{"formula": "oxygen interstitial defect in amorphous In-Ga-Zn oxide of metal composition In:Ga:Zn = 4:1:1", "case": "at a site where it rests at charge 0 as a peroxide ion, with O bonded to In at 2.32 Å, In at 2.35 Å, Zn at 2.49 Å, and O bonded to In at 2.24 Å, In at 2.27 Å, In at 2.62 Å", "xc": "r²SCAN", "remark": "a learned potential made the glass; not checked against measurements, and a related check on crystals missed; one site in one model; includes a lasting rearrangement of the glass", "transition level ε(0/2-) measured from the VBM [eV]": 0.92}
{"formula": "P_S in free-standing monolayer penta-PdS₂", "xc": "HSE06", "remark": "such values missed their lab check", "transition level ε(0/1-) measured from the VBM [eV]": 1.67, "transition level ε(0/1-) measured down from the CBM [eV]": 0.52, "ε(0/-1) vs. vacuum [eV]": -4.53}